First-principles data

ZrCoPtZn [F-43m, no. 216], on the lattice of ZrCoNiZn
functional: r2SCAN
remark: without LO-TO splitting
highest optical phonon frequency at Γ: 264 cm-1

CoRhAg2Te8 [C2/m]
functional: AM05
ΔH$_f$: -0.17 eV/atom

AlNb$_2$C$_2$ [Immm, no. 71], on the lattice of ZrNb2C2
functional: r2SCAN
DOS within ~0.2 eV of E$_F$: 0.477 states/eV per atom

AgZnGaAl2 [I4mm], on the lattice of MgZnGaAl2
functional: HSE06
DOS within ~0.2 eV of E$_F$: 0.244 states/eV per atom

Au$_6$BSn$_2$ [Fm-3m, no. 225]
functional: PBEsol
DOS within ~0.2 eV of E$_F$: 0.316 states/eV per atom

CIn$_4$Cl$_6$O [R3m, no. 160]
functional: r²SCAN+D3(BJ)
volume: 30.2 Å^3/atom

ScGaB2N4 [Cmmm]
functional: revTPSS
DOS within ~0.2 eV of E$_F$: 0.165 states/eV per atom

Cu$_4$SiGeS$_6$ [Cm, no. 8]
functional: HSE06
computed direct gap E$_g$,dir: 0.841 eV

ordered Sn$_{0.125}$Si$_{0.875}$ [R3, no. 146], on the lattice of GeSi7
functional: vdW-DF3-opt1
computed E$_g$: 0.00 eV

CaYPt$_4$In$_2$ [P-6m2, no. 187]
functional: r²SCAN+SOC
ΔH$_f$: -0.91 eV/atom

MgCdHgSe3 [Imm2]
functional: r2SCAN
ΔH$_f$: -0.82 eV/atom

TiNbN$_2$ [Pmm2, no. 25]
functional: LDA
DOS within ~0.2 eV of E$_F$: 0.612 states/eV per atom
average Fermi velocity: 2.820 10⁵ m/s

Sr2SbBr [R-3m]
functional: r²SCAN+D3(BJ)
mean high-frequency relative permittivity: 5.570
long-wavelength index of refraction (isotropic average): 2.360

CS$_2$ [Cmce, no. 64], at 3 GPa
functional: r²SCAN+D3(BJ)
lowest optical phonon frequency at Γ (imaginary shown as negative): 67.44 cm-1

monoclinic Hg3SSeTe [Cc]
functional: BEEF-vdW
Voigt–Reuss–Hill shear modulus: 11.41 GPa
isotropic Young's modulus in the Voigt–Reuss–Hill (VRH) scheme: 30.96 GPa
highest Γ-point phonon frequency of the simulation cell: 217.5 cm-1
Hill-averaged Poisson ratio: 0.356
v$_L$ (polycrystal): 2.671 km s⁻¹
transverse acoustic velocity v$_T$ in polycrystalline form: 1.262 km s⁻¹

half-Heusler VCoSn [F-43m, no. 216]
functional: LDA
bulk elastic modulus: 178 GPa